| crystal | symmetry | system | theory | remark | result |
|---|---|---|---|---|---|
| ScPt6Ga | P4/mmm | - | SevenNet-l3i5 (machine-learned potential) | - | bulk modulus K 200 GPa |
| pyrochlore indium germanate | - | - | r²SCAN | - | hole effective mass m$_h$* harmonically averaged over directions 1.877 m0 |
| CB$_4$Cl$_6$O | No. 160 | - | rev-vdW-DF2 | - | CBM effective mass 3.28 m0 |
| ordered In$_{0.5}$Ga$_{0.5}$S$_{0.25}$Se$_{0.75}$ | No. 6 | - | rev-vdW-DF2 | - | hole effective mass m$_h$* harmonically averaged over directions 0.168 m0 |
| ordered MgS$_{0.5}$Te$_{0.5}$ | No. 122 | - | GGA-PBEsol | doubtful | hole effective mass m$_h$* harmonically averaged over directions 0.737 m0 |
| Nb$_2$Se$_5$ | No. 12 | - | GGA-PBEsol | - | volume 26.5 A^3/atom |
| Y$_3$Cu$_4$Ge$_4$ | No. 71 | uniaxial strain ∥ [001]: +3% | r²SCAN | doubtful: the average over energy may be far from the value at the Fermi level itself, and can even change the other way | density of states within about 0.4 eV of the Fermi energy 0.208 states/eV per atom |
| C$_2$H$_6$N$_{10}$S$_2$ | No. 2 | - | DD-r2SCANH | - | calculated band gap 4.66 eV |